Calculations on Sc2CrZnC [P4/mmm] with r²SCAN yield a distance between the nearest chromium and carbon atoms of 1.94 angstrom, a distance between the nearest scandium and carbon atoms of 2.28 angstrom and a distance between the nearest scandium and zinc atoms of 2.99 angstrom.

With r²SCAN, we obtain for pyrochlore Lu2Ti2O7 [Fd-3m] a magnitude of the Ti quadrupole coupling constant of 30.5 MHz and a highest NQR transition frequency for Ti of 6.54 MHz.